{"formula": "WRuO5", "sg": "Amm2", "case": "nitrogen incorporated on the oxygen sublattice (next to 1 Ru and 2 W), under -0.75% of biaxial strain in the (100) plane (on the ordered crystal's own axes), 20% N", "xc": "MS2", "N(E) within ~0.4 eV of E_F [states/eV per atom]": 0.404}
{"formula": "InAu2La3Mg3", "sg": "P31m", "case": "aluminum incorporated on the magnesium sublattice, 1 in 9", "xc": "r2SCAN+SOC", "N(E) within ~0.4 eV of E_F [states/eV per atom]": 0.648}
{"formula": "Al2LaCaSi2", "sg": "P-3m1", "xc": "OFR2", "N(E) within ~0.4 eV of E_F [states/eV per atom]": 0.427}
{"formula": "hexagonal NbSi2", "case": "chromium incorporated on the niobium sublattice, 16.7% Cr", "xc": "r2SCAN+rVV10", "N(E) within ~0.4 eV of E_F [states/eV per atom]": 0.343}
{"formula": "FeZn2Al3Ga3", "sg": "P-62m", "xc": "DFT (PBEsol)", "N(E) within ~0.4 eV of E_F [states/eV per atom]": 0.471}
{"formula": "RuNi4", "sg": "I4/m", "case": "neutral C interstitial, 30-atom cell", "xc": "AM05", "remark": "doubtful: the average over energy may be far from the value at the Fermi level itself, and can even change the other way", "N(E) within ~0.4 eV of E_F [states/eV per atom]": 1.506}
{"formula": "Zn3PtSr2Ge4", "sg": "P-4m2", "xc": "hybrid DFT (HSE06)", "N(E) within ~0.4 eV of E_F [states/eV per atom]": 0.300}
{"formula": "Ag2Au7Cu", "sg": "Pm", "xc": "HISS", "N(E) within ~0.4 eV of E_F [states/eV per atom]": 0.201}